Simulation summary

* Ge(111), each top Ge atom capped by one H, after adsorption of 4.8 H nm⁻², surface area of 1.25 nm² per cell: rev-vdW-DF2//r²SCAN+rVV10 (remark: a rebuilt layer, which a real surface needn't reach; r2SCAN+rVV10 missed its lab check on level shifts) vacuum potential energy step change from the unmodified surface, relative to the deep-slab potential 0.04 eV
* hydroxylated monoclinic ZrO2(001), with 7.5 bridging OH per nm², after replacing 0.9 OH per nm² by F, 1.07 nm² cell: rev-vdW-DF2//r²SCAN+rVV10 vacuum potential energy step change from the unmodified surface, relative to the deep-slab potential 0.13 eV
* restructured fluorinated rutile-TiO$_{2}$(110) slab with bridging and terminal F, 3.5 O per square nanometre each swapped for 2 F, surface area of 1.15 nm² per cell: RPBE//r²SCAN+rVV10 (remark: a rebuilt layer, which a real surface needn't reach; sensitive to the slab's thickness) vacuum potential energy step change from the unmodified surface, relative to the deep-slab potential -0.09 eV
* 4H-SiC(000$\bar{1}$) with one H on each top C atom, after adsorbing 4.1 HCl per nm², surface area of 0.98 nm² per cell: rev-vdW-DF2//r²SCAN+rVV10 (remark: a rebuilt layer, which a real surface needn't reach; on the hexagonally stacked one of this polytype's two terraces; r2SCAN+rVV10 missed its lab check on level shifts) vacuum potential energy step change from the unmodified surface, relative to the deep-slab potential 1.30 eV
* (0001) surface of β-Si$_{3}$N$_{4}$ bearing 6.0 OH and 6.0 NH per nm², after 6.0 OH per nm² were replaced by Br, surface area of 1.50 nm² per cell: HSE06//r²SCAN+rVV10 (remark: the starting surface has a lower form) vacuum potential energy step change from the unmodified surface, relative to the deep-slab potential -0.16 eV
* initially bare Si(111)-(2×2) adatom–rest-atom surface after adsorption of 3.9 HF per nm², surface area of 1.53 nm² per cell: r²SCAN+rVV10 (remark: a rebuilt layer, which a real surface needn't reach; this method missed its lab check on level shifts) vacuum potential energy step change from the unmodified surface, relative to the deep-slab potential 0.50 eV
* initially bare hexagonal La2O3(0001), after adsorbing 0.8 HBr per nm², 1.20 nm² cell: r²SCAN+rVV10 vacuum potential energy step change from the unmodified surface, relative to the deep-slab potential 0.43 eV
* rearranged OH-terminated amorphous InGaZnO$_{4}$ after adsorption of 6.9 HCl/nm², surface area of 1.16 nm² per cell: rev-vdW-DF2//r²SCAN+rVV10 (remark: a rebuilt layer, which a real surface needn't reach; one patch of a glass that a learned potential made) vacuum potential energy step change from the unmodified surface, relative to the deep-slab potential 1.61 eV
* diamond(111), with one H on each top C atom, after replacing 18.3 H per nm² by Cl, surface area of 0.88 nm² per cell: r²SCAN+rVV10 (remark: a rebuilt layer, which a real surface needn't reach; this method missed its lab check on level shifts) vacuum potential energy step change from the unmodified surface, relative to the deep-slab potential 2.85 eV
* surface formed by adsorbing 8.7 HCl per nm² on hydroxylated MgO(111) with 13.1 bridging OH groups per nm², surface area of 0.92 nm² per cell: RPBE//r²SCAN+rVV10 (remark: a rebuilt layer, which a real surface needn't reach) vacuum potential energy step change from the unmodified surface, relative to the deep-slab potential 3.99 eV
* GaAs(110) surface carrying 11.8 adsorbed hydrogen atoms per nm², with no adsorbates beforehand, surface area of 1.35 nm² per cell: HSE06//r²SCAN+rVV10 (remark: a rebuilt layer, which a real surface needn't reach; r2SCAN+rVV10 missed its lab check on level shifts) vacuum potential energy step change from the unmodified surface, relative to the deep-slab potential 0.24 eV
* pristine p(2×2)-reconstructed Si$_{0.5}$Ge$_{0.5}$(100) slab with tilted dimers after Cl adsorption at 6.5 per nm², surface area of 1.23 nm² per cell: RPBE//r²SCAN+rVV10 (remark: one random arrangement of the alloy; r2SCAN+rVV10 missed its lab check on level shifts) vacuum potential energy step change from the unmodified surface, relative to the deep-slab potential 1.09 eV
* HBr-adsorbed GaN(10$\bar{1}$0) (surface density 3.0 HBr nm⁻², no preadsorbed species), surface area of 0.99 nm² per cell: RPBE//r²SCAN+rVV10 vacuum potential energy step change from the unmodified surface, relative to the deep-slab potential 1.02 eV
* bixbyite Y$_{2}$O$_{3}$(111) with 3.1 O nm⁻² substituted by S, starting from the clean surface, surface area of 1.94 nm² per cell: RPBE//r²SCAN+rVV10 vacuum potential energy step change from the unmodified surface, relative to the deep-slab potential 1.78 eV
* initially clean TiO$_{2}$-ended tetragonal SrTiO$_{3}$(001) slab in which 5.0 O nm⁻² have each been replaced by 2 Br, surface area of 1.21 nm² per cell: RPBE//r²SCAN+rVV10 (remark: a rebuilt layer, which a real surface needn't reach) vacuum potential energy step change from the unmodified surface, relative to the deep-slab potential 1.06 eV
* rearranged OH-terminated amorphous SiO$_{2}$ after adsorption of 1.4 HF/nm², surface area of 1.45 nm² per cell: r²SCAN+rVV10 (remark: a rebuilt layer, which a real surface needn't reach; one patch of a glass that a learned potential made) vacuum potential energy step change from the unmodified surface, relative to the deep-slab potential 0.76 eV